Computed values

[PET-OMat-S (machine-learned potential)] Mn4WNb [F-43m, No. 216], Ti at the W position, 1 out of 4: substitution energy = -0.57 eV
[hybrid DFT (HSE06)] Ni2MoSi3 [R3m, No. 160], Nb at the Mo position, 1 out of 4 (remark: doubtful: it includes the strain energy of another functional's geometry): substitution energy = -1.12 eV